Crystal & Space group & Case & Theory & Remark & Result \\
\hline
HfZrSbAs & P-6m2 & (11-20) surface, 5.8 Å film & HSE06 hybrid DFT & - & electronic density of states near the Fermi level (within about 0.2 eV) 0.342 states/eV per atom \\
HfPt$_{4}$S$_{2}$Se$_{8}$ & - & Br dopant on a Se site ($\mathrm{Br_{Se}}$) (site 6 of 8) in a sheet, 1 out of 16 & rev-vdW-DF2 & doubtful: it includes the strain energy of another functional's geometry & substitution energy E$_{sub}$ 0.32 eV \\
Sr$_{2}$CaO$_{3}$ & P-3m1 & Rb dopant on a Sr site ($\mathrm{Rb_{Sr}}$), 1 out of 8 & DFT-LDA & doubtful: the moment doesn't fit the electron count, so bands are partly filled on this k-mesh & net μ$_{spin}$ per cell 0.743 μ_B; largest local spin magnetic moment μ$_{spin}$ 0.081 μ_B \\
SrVSi$_{2}$O$_{7}$ & P2$_{1}$/m & In dopant on a vanadium site ($\mathrm{In_{V}}$), 1 out of 4 & PBEsol+U & - & net μ$_{spin}$ per cell 2 μ_B; largest local spin magnetic moment μ$_{spin}$ 0.804 μ_B \\
MgLa$_{2}$Cu$_{2}$ & P4/mbm & (101) slab, film thickness 7.0 Å & HSE06 hybrid DFT & - & electronic density of states near the Fermi level (within about 0.2 eV) 0.692 states/eV per atom \\
Nb5Te4 & I4/m & Sn substituting for Nb (12-fold site), 1 in 15 & WC & doubtful: it includes the strain energy of another functional's geometry & substitution energy E$_{sub}$ 1.38 eV \\
Ca$_{3}$Ga$_{4}$Si$_{2}$ & C2/m & - & HISS & - & calculated E$_{g}$ 0.00 eV \\
ordered KTe$_{0.5}$S$_{1.5}$ & P2$_{1}$/c & - & DFT-LDA & doubtful: it includes the strain energy of another functional's geometry & formation energy per atom -0.81 eV atom⁻¹ \\
AuAl & P4/nmm & - & vdW-DF-cx & - & electronic density of states near the Fermi level (within about 0.2 eV) 0.273 states/eV per atom; mean Fermi speed 8.500 10⁵ m/s \\
SrMgSe$_{2}$ & R-3m & - & DFT-LDA & - & average electron effective mass 0.16 m_e \\
Li$_{2}$TlAsS$_{4}$ & I-42m & (100) slab, film thickness 16.5 Å & rev-vdW-DF2 & doubtful: it includes the strain energy of another functional's geometry & surface formation energy 0.39 J m-2 \\
Al$_{3}$PAs$_{2}$ & Pm & C dopant on a P site ($\mathrm{C_{P}}$) (site 1 of 2), 1 out of 8 & DFT (PBEsol) & - & calculated max. energy gap near E$_{F}$ 1.173 eV; calculated energy of the lowest unoccupied state relative to the highest occupied state 0.000 eV \\